| Crystal | Symmetry | Case | Theory | Remark | Energy relative to the unstrained cell [meV/atom] | Uniaxial stress, positive in tension [GPa] |
|---|---|---|---|---|---|---|
| ZrPt7 | Fm-3m | +1.5% uniaxial strain along [111] | GFN1-xTB (tight binding) | - | 0.400 | 0.561 |
| C7H6ClNO4S | P-1 | -1.5% uniaxial strain along [001] | rVV10 | doubtful: the cell may not be fully relaxed | 0.121 | -0.216 |